First-principles data

Formula; Symmetry; Theory; Result
Eu₁₁Cd₆Sb₁₂ (europium cadmium antimonide); C2/m; r²SCAN+rVV10; "⟨V_Bader⟩(Eu) 22.3 Å3; ⟨V_Bader⟩(Cd) 23.5 Å3; ⟨V_Bader⟩(Sb) 40.7 Å3"
Pd-Au-Sn compound PdAu₃Sn₄; P2/c; r²SCAN; "⟨V_Bader⟩(Pd) 20.4 Å3; ⟨V_Bader⟩(Au) 24.1 Å3; ⟨V_Bader⟩(Sn) 20.3 Å3"